Simulation summary

r²SCAN gives a random alloy of Fe0.25Co0.75Sn2 (I4/mcm) a mean sizes of spin moments in atomic spheres (Co) of 0.66 μB and a mean sizes of spin moments in atomic spheres (Fe) of 2.52 μB. r2SCAN+rVV10 gives a disordered solid solution of La2Sb0.5Bi0.5 (I4/mmm) a mean sizes of spin moments in atomic spheres (La) of 0.17 μB. r²SCAN gives a disordered solid solution of FexCo1−xTi2S4 (x = 0.733) (C2/m) (remark: One of its two starts of the spins gave no result, and may have been far lower, so its energies are only upper limits) a mean sizes of spin moments in atomic spheres (Fe) of 3.04 μB, a mean sizes of spin moments in atomic spheres (Co) of 1.88 μB and a mean sizes of spin moments in atomic spheres (Ti) of 0.40 μB. r2SCAN+U predicts that a random alloy of La0.25Y0.75VO3 (P21/c) has a mean sizes of spin moments in atomic spheres (V) of 1.51 μB. r2SCAN+U gives a disordered solid solution of Sr3V0.5Ti1.5O7 (I4/mmm) a mean sizes of spin moments in atomic spheres (V) of 0.75 μB. r²SCAN gives a disordered solid solution of WxCr1−xB (x = 0.5) (I41/amd) a mean sizes of spin moments in atomic spheres (Cr) of 1.02 μB. r2SCAN+rVV10 predicts that a disordered solid solution of PbxCu1−xS (x = 0.633) (Fm-3m) (remark: The cell didn't keep the structure that is given, since its atoms moved up to 2.2 Å from their sites and it was strained by 5%, so its values are those of a distorted form) has a mean sizes of spin moments in atomic spheres (Cu) of 0.11 μB. r²SCAN gives a disordered solid solution of ZnxCr1−xO (x = 0.75) (P63/mmc) a mean sizes of spin moments in atomic spheres (Cr) of 2.89 μB. r²SCAN gives a disordered solid solution of AlxTi1−xN (x = 0.625) (P63mc) a mean sizes of spin moments in atomic spheres (Ti) of 0.20 μB. r²SCAN gives a disordered solid solution of Sc0.7Ti2.3InN (Pm-3m) a mean sizes of spin moments in atomic spheres (Ti) of 0.37 μB. r2SCAN+rVV10 predicts that a random alloy of Se0.75Fe0.25O2 (P42/mbc) (remark: The cell didn't keep the structure that is given, since its atoms moved up to 1.6 Å from their sites, the atoms of one kind of site moved 0.96 Å together and it was strained by 8%, so its values are those of a distorted form) has a mean sizes of spin moments in atomic spheres (Fe) of 2.83 μB. r²SCAN gives a disordered solid solution of YSi1−xGax (x = 0.767) (Cmcm) a mean sizes of spin moments in atomic spheres (Y) of 0.11 μB. r2SCAN+U predicts that a random alloy of V0.25Ga1.75O3 (R-3c) has a mean sizes of spin moments in atomic spheres (V) of 1.52 μB. r2SCAN+rVV10 gives a random alloy of Hg0.633V0.367Se (F-43m) a mean sizes of spin moments in atomic spheres (V) of 2.30 μB. r²SCAN gives a disordered solid solution of CoAl1−xGax (x = 0.267) (Pm-3m) a mean sizes of spin moments in atomic spheres (Co) of 0.65 μB. r²SCAN gives a disordered solid solution of MoCoB (I4/mcm) a mean sizes of spin moments in atomic spheres (Co) of 1.21 μB and a mean sizes of spin moments in atomic spheres (Mo) of 0.05 μB. r2SCAN+U predicts that a disordered solid solution of Ni2Si0.5Fe0.5O4 (Fd-3m) has a mean sizes of spin moments in atomic spheres (Ni) of 1.51 μB, a mean sizes of spin moments in atomic spheres (Fe) of 3.72 μB and a mean sizes of spin moments in atomic spheres (O) of 0.10 μB. r2SCAN+U predicts that a disordered solid solution of Mg(VxCr1−x)2O4 (x = 0.25) (Fd-3m) has a mean sizes of spin moments in atomic spheres (Cr) of 2.43 μB and a mean sizes of spin moments in atomic spheres (V) of 1.52 μB. r2SCAN+U gives a disordered solid solution of VxTi1−xO2 (x = 0.625) (Pmma) (remark: The cell didn't keep the structure that is given, since the atoms of one kind of site moved 0.15 Å together, so its values are those of a distorted form) a mean sizes of spin moments in atomic spheres (V) of 0.81 μB. r2SCAN+U predicts that a disordered solid solution of BaMoxZr1−xO3 (x = 0.25) (Pm-3m) has a mean sizes of spin moments in atomic spheres (Mo) of 1.08 μB. r²SCAN predicts that a disordered solid solution of MgxCr1−xS (x = 0.75) (Fm-3m) has a mean sizes of spin moments in atomic spheres (Cr) of 3.46 μB. r²SCAN gives a disordered solid solution of TixV1−xAu4 (x = 0.25) (I4/m) a mean sizes of spin moments in atomic spheres (Ti) of 0.18 μB and a mean sizes of spin moments in atomic spheres (V) of 2.32 μB. r²SCAN gives a disordered solid solution of AlxMn1−xB2 (x = 0.75) (P6/mmm) a mean sizes of spin moments in atomic spheres (Mn) of 3.22 μB. r2SCAN+rVV10 predicts that a disordered solid solution of PbxNi1−xS (x = 0.875) (Fm-3m) has a mean sizes of spin moments in atomic spheres (Ni) of 1.41 μB.